Simulation summary

DFT (PBEsol) predicts that the (110) surface of FeNi5 [P4/mmm] (5.2 Å film) has a density of states within about 0.2 eV of the Fermi energy of 1.493 states/eV per atom, a spin polarization near the Fermi level of -64.79 % and a maximum site-projected spin moment of 3.025 μ_B. DFT (PBEsol) predicts that tetragonal Ti2MoGe2 (1 0 0) [P4/mbm] (13.2 Å thick layer) has a density of states within about 0.2 eV of the Fermi energy of 0.711 states/eV per atom. DFT (PBEsol) gives monoclinic Zr3Cu4Al2 (0 0 1) [C2/m] (14.1 Å thick layer) a density of states within about 0.2 eV of the Fermi energy of 0.896 states/eV per atom. DFT (PBEsol) predicts that GdTe2 [P4/nmm] (remark: doubtful) has a density of states within about 0.2 eV of the Fermi energy of 0.704 states/eV per atom. DFT (PBEsol) predicts that tetragonal Pb8Te [I4/mmm] has a density of states within about 0.2 eV of the Fermi energy of 0.575 states/eV per atom, a shear modulus (VRH average) of 5.67 GPa, a modulus of elasticity (Hill average) of 16.37 GPa, an elastic tensor component C11 of 65.90 GPa, an elastic tensor component C12 of 35.31 GPa and an elastic tensor component C13 of 42.65 GPa. HSEsol predicts that tetragonal BaAuIn2Ge (1 0 0) [I4mm] (9.3 Å thick layer) has a density of states within about 0.2 eV of the Fermi energy of 0.568 states/eV per atom. r2SCAN meta-GGA gives Sc2Ni6B [Fm-3m] a density of states within about 0.2 eV of the Fermi energy of 0.696 states/eV per atom. HSE06 hybrid DFT predicts that cubic Y2IrNi (1 1 0) [Fm-3m] (7.1 Å thick layer) has a density of states within about 0.2 eV of the Fermi energy of 0.561 states/eV per atom. DFT-LDA predicts that tetragonal Cu8Al (1 1 0) [I4/mmm] (10.8 Å thick layer) (remark: doubtful) has a density of states within about 0.2 eV of the Fermi energy of 0.390 states/eV per atom. r²SCAN+SOC gives orthorhombic LaRhIn2 [Cmcm] a density of states within about 0.2 eV of the Fermi energy of 0.404 states/eV per atom. r²SCAN+SOC predicts that the (10-10) surface of Y2ZrN3 [P-3m1] (8.7 Å film) has a density of states within about 0.2 eV of the Fermi energy of 0.338 states/eV per atom. DFT (PBEsol) gives a (0001) film of Pt2In3 (about 11 Å thick, with Zn for the outermost In) a density of states within about 0.2 eV of the Fermi energy of 0.408 states/eV per atom. HSE06 hybrid DFT predicts that tetragonal SrScAs (1 0 0) [I4/mmm] (4.4 Å thick layer) has a density of states within about 0.2 eV of the Fermi energy of 1.168 states/eV per atom. HSEsol predicts that hexagonal Hf3RhPd2Al3 (10-10) [P-62m] (12.4 Å thick layer) has a density of states within about 0.2 eV of the Fermi energy of 0.470 states/eV per atom. DFT (PBEsol) gives trigonal NaCu4S4 [P-3m1] a density of states within about 0.2 eV of the Fermi energy of 0.252 states/eV per atom. DFT-LDA gives tetragonal TiRuRhZn (1 1 0) [P4mm] (4.3 Å thick layer) (remark: doubtful) a density of states within about 0.2 eV of the Fermi energy of 1.258 states/eV per atom. mBEEF predicts that triclinic TaW (1 0 0) [P-1] (10.5 Å thick layer) has a density of states within about 0.2 eV of the Fermi energy of 0.911 states/eV per atom. r²SCAN+SOC predicts that tetragonal ordered TiIn0.8Al0.2 (1 0 1) [P4/mmm] (8.7 Å thick layer) has a density of states within about 0.2 eV of the Fermi energy of 0.854 states/eV per atom. DFT (PBEsol) predicts that rhombohedral NiCu4Al2 (11-20) [R3m] (4.0 Å thick layer) has a density of states within about 0.2 eV of the Fermi energy of 0.720 states/eV per atom. HSE06 hybrid DFT predicts that the (001) surface of Ti2TaGe6 [C222] (20.2 Å film) has a density of states within about 0.2 eV of the Fermi energy of 0.390 states/eV per atom. r²SCAN+SOC gives hexagonal HfCu2 [P6/mmm] a density of states within about 0.2 eV of the Fermi energy of 0.459 states/eV per atom and a mean carrier speed at the Fermi energy of 4.789 10⁵ m/s. r²SCAN+SOC gives tetragonal SrRhGe3 (1 0 0) [I4mm] (8.8 Å thick layer) a density of states within about 0.2 eV of the Fermi energy of 0.542 states/eV per atom. HSE06 hybrid DFT predicts that the (001) surface of ScPd4As2 [P42/mnm] (6.0 Å film) has a density of states within about 0.2 eV of the Fermi energy of 0.331 states/eV per atom. r2SCAN meta-GGA predicts that the (100) surface of Nb3WMo6 [P21/m] (15.0 Å film) has a density of states within about 0.2 eV of the Fermi energy of 0.657 states/eV per atom.